{"formula": "amorphous In-Ga-Zn-O (In:Ga:Zn = 1:1:2)", "case": "O atom (bonded to 1 Ga and 3 Zn; 3.93 Å from the defect) at an O vacancy (charge 0; the missing O was bonded to 2 In and 2 Zn; nearest metals Zn at 1.7 Å, In at 2.2 Å, In at 2.6 Å, Zn at 3.0 Å and Ga at 3.1 Å)", "xc": "LAK on r2SCAN geometries", "remark": "such values missed their lab check; a learned potential made the glass", "quadrupole coupling C_Q of ¹⁷O [MHz]": -1.79}
{"formula": "conversion of adsorbed TiI4 and adsorbed AlCl3 into adsorbed AlCl3I and adsorbed TiI3 on Al-terminated Al3Ti(110)", "xc": "RPBE//rev-vdW-DF2", "remark": "this method puts whole depositions too far uphill", "reaction energy (each species adsorbed separately) [eV]": 0.49}
{"formula": "La dopant on the Hf site at the 180° (010) domain wall in orthorhombic Pca2_1 HfO2", "case": "with the tetragonal pattern reversed and the polar layers in register, which is locally Pbca, charge -1, defect at (0, 0, 0) of the non-polar parent's cell, one defect per 53 Å² of wall, wall moving with oxygen staying in its cation tetrahedron", "xc": "PBEsol on r2SCAN+rVV10 geometries", "remark": "not checked against measurements; uncorrected for its images' field, which can attract the wall", "barrier for the wall to step through the defect (easier direction) [eV]": 1.750, "barrier for the wall to step through the defect (harder direction) [eV]": 1.837, "highest overall climb for the wall to pass the defect (easier direction) [eV]": 2.124, "highest overall climb for the wall to pass the defect (harder direction) [eV]": 2.190}
{"formula": "gas-phase reaction e + CHF2CHF → CHF2CF + H⁺ + 2e", "case": "parent molecule: 1,2,2-trifluoroethyl radical", "xc": "r2SCAN-D4//ωB97X-D3(BJ)", "remark": "not checked against measurements", "thermochemical threshold energy at 0 K [eV]": 17.97}
{"formula": "the gas-phase dissociative ionization e⁻ + CF2Br → CF2⁺ + Br + 2 e⁻", "xc": "PBE0-D3(BJ)//ωB97X-D3(BJ)", "remark": "not checked against measurements", "thermochemical threshold energy at 0 K [eV]": 12.85}
{"formula": "clean m-ZrO2(-111)", "case": "O atom (in OH; bonded to H, and to Zr of the surface; accepting an H bond from O) of reacted H2O (split into OH (on Zr) and H (on O)), θ = 0.75 nm⁻²", "xc": "r2SCAN ΔSCF on r2SCAN+rVV10 geometries", "remark": "not checked against measurements; other products may be lower", "core-level O 1s binding-energy shift (relative to O bonded to 2 H in gaseous H2O) [eV]": -4.03, "initial-state part of the O 1s shift (relative to O bonded to 2 H in gaseous H2O) [eV]": -0.68, "final-state (screening) part of the O 1s shift (relative to O bonded to 2 H in gaseous H2O) [eV]": -3.35}
{"formula": "amorphous SiO2 surface with 4.1 OH groups per nm²", "case": "band of the antisymmetric C-H stretch of CH2 bonded to C and N (mixed with the symmetric C-H stretch of CH3 bonded to C; 2 modes per cell) at the reacting site after the step O-H* + O-Hf(NEtMe)3* → (O)2Hf(NEtMe)2* + HNEtMe (earlier: Hf(NEtMe)4 binds at O-H and loses NEtMe as HNEtMe), computational cell 1.5 nm² in area", "xc": "DFT-PBEsol", "remark": "one small patch, and a learned potential made the glass; the product may have lower forms", "mean length of the stretching bonds [Å]": 1.107}
{"formula": "adsorbate-free Ru(0001)", "case": "band of the symmetric Ru-N stretch of NH2 bonded to two Ru (mixed with the skeletal bend at Ru bonded to N and 9 Ru; one mode per cell) at the reacting site after the step NH3 → NH2* + H* (NH3 dissociates at a bond to H), computational cell 1.0 nm² in area", "xc": "r2SCAN+rVV10", "remark": "not checked against measurements; the product may have lower forms", "infrared intensity (per cell, field normal to the surface) [km/mol]": 0.6}